Simulation summary

protonolysis reaction AlH(CH3)2(g) + HI(g) → AlH(CH3)I(g) + CH4(g) by CCSD(T)//ωB97X-D3(BJ) (remark: the same calculation in ωB97M-V missed its lab check on activation energies; its basis overbinds saddles with such heavy atoms, so the barrier is probably too low) -> activation enthalpy at 298 K (from separated reactants, singlet path) 6.9 kJ/mol
reaction TiCpN* → TiN* + (Cp)* on N/Ti-terminated TiN(100) by rev-vdW-DF2 -> Ti-C distance in the transition state (breaking bond) 3.13 Å, magnitude of the transition state's imaginary frequency (rigid slab) 89 cm-1, net Bader charge on the adsorbate in the transition state -0.59 e, zero-point correction to the forward barrier -0.07 eV
HfCp(NH) adsorbed on Hf/N-terminated HfN(100) by rev-vdW-DF2 (remark: the program warned about an electronic state) -> net Bader charge on the adsorbate -0.42 e, work function change on adsorption (one adsorbate per 1.03 nm²) 0.33 eV, highest harmonic wavenumber of the adsorbate 3444 cm-1
amorphous In-Zn oxide (In:Zn = 1:1), In atom (neighbours O at 2.04, 2.05, 2.06 and 2.20 Å; nearest metal In at 3.05 Å; 2.26 Å from the defect) at an O vacancy (charge +1; the missing O was bonded to 4 In; nearest metals In at 2.1 Å, In at 2.3 Å, In at 2.4 Å, In at 2.4 Å and Zn at 3.3 Å) by LAK on r2SCAN geometries (remark: a learned potential made the glass; it may ionize in a larger cell; this form is never the stable one in HSE06) -> net s spin on the atom (in its PAW sphere) 0.018 electrons, net p spin on the atom (in its PAW sphere) 0.015 electrons, net d spin on the atom (in its PAW sphere) 0.007 electrons
O vacancy holding two H in amorphous In-Ga oxide (In:Ga = 1:1) by HISS (remark: a learned potential made the glass; not checked against measurements) -> standard deviation over sites of the reaction energy per H of filling the vacancy from H2 gas (charge 0 when empty and 0 when filled, Fermi level at the conduction band minimum) 0.20 eV, standard deviation over sites of the reaction energy per H of filling the vacancy from H2 gas (charge +2 when empty and 0 when filled, Fermi level at the conduction band minimum) 0.43 eV
clean Al0.5Ga0.5As (110), reaction AsH3(g) → AsH2* + H* (dissociative adsorption; AsH2 goes to the Ga atom and H to the As atom) at two bonded surface atoms (bare Ga and bare As), 1.36 nm² cell by HSE06-D3(BJ)//r2SCAN+rVV10 (remark: r2SCAN+rVV10 missed its lab check on barriers; one random arrangement of the alloy) -> activation barrier (from the adsorbed state) 1.26 eV, transition-state energy (relative to the separated reactants) 0.41 eV, reverse barrier 1.30 eV
bare wurtzite ZnO(10-10) surface, C atom (in C9H24HfN3; bonded to 3 H and N; one of 3 alike) of the adsorbed product of the step Hf(NEtMe)4 → Hf(NEtMe)3* + NEtMe*, coverage 0.75 per nm² by r2SCAN on r2SCAN+rVV10 geometries (remark: the product may have lower forms) -> Bader charge of C (ground state) 0.32 e, Bader charge of C (with the core hole, counting its charge) -0.81 e, adsorbate's gain of Bader electrons with the core hole (which overstates the charge transfer) 0.17, range of the initial-state C 1s shifts over the like atoms (highest less lowest) 0.16 eV
WC in P-6m2, free-standing 0.61 nm diameter [0001] nanowire, 8 atoms per repeat, as W4C4, 300 K, current along the wire by PBEsol + non-self-consistent spin-orbit coupling on rescaled r2SCAN geometries (remark: not checked against measurements; partly reconstructed from the ideal cut; functionals differ widely on its moments; run without spin, though it may be magnetic) -> ballistic conductance (Fermi level shifted by -0.2 eV) 3.04 G₀, ballistic conductance (Fermi level shifted by -0.1 eV) 3.20 G₀, ballistic conductance (Fermi level shifted by +0.1 eV) 4.44 G₀, ballistic conductance (Fermi level shifted by +0.2 eV) 5.58 G₀
Ba-Hg-In compound Ba3Hg10In in Immm, r2SCAN structure, axes a < b < c by HSE06 + Boltzmann transport with a constant mean free path (remark: not checked against measurements) -> transverse orbital magnetoresistance Δρ/ρ (averaged over three axes, with field times mean free path at 100 T nm) 6.1 %, transverse orbital magnetoresistance Δρ/ρ (averaged over three axes, with field times mean free path at 1000 T nm) 130 %, longitudinal orbital magnetoresistance Δρ/ρ (averaged over three axes, with field times mean free path at 100 T nm) 3.4 %, longitudinal orbital magnetoresistance Δρ/ρ (averaged over three axes, with field times mean free path at 1000 T nm) 43 %
amorphous In-Zn oxide (In:Zn = 1:5), In atom (bonded to 5 O; 3.74 Å from the defect) at an O vacancy holding two H (charge +2; as one H on metal and a hydroxyl; the missing O was bonded to 1 In and 3 Zn; nearest metals Zn at 1.9 Å, Zn at 2.2 Å, In at 2.3 Å, Zn at 2.8 Å and Zn at 3.1 Å) by r²SCAN (remark: not checked against measurements; a learned potential made the glass; without the cell's charged background, about 0.2 eV higher per unit of positive charge; with the core hole its sign may differ) -> initial-state In 1s binding-energy shift (relative to its element's mean in the defect-free film) 0.60 eV, initial-state In 1s binding-energy shift (relative to the same atom without the defect) 0.01 eV
gaseous MnBr3 by PBE0-D3(BJ) -> dipole moment 0.45 D, HOMO energy -8.35 eV, calculated HOMO-LUMO gap 2.58 eV, zero-point energy 6.6 kJ/mol, standard entropy at 298 K 382 J/(mol K), harmonic wavenumber of the strongest infrared band 385 cm-1
surface reaction Ta(C2H5)Br4* + H* → TaBr4* + C2H6* on the Al-terminated Al3Ta(110) surface by optB88-vdW//rev-vdW-DF2 (remark: this method puts whole depositions too far uphill) -> reaction energy (each species adsorbed separately) -1.55 eV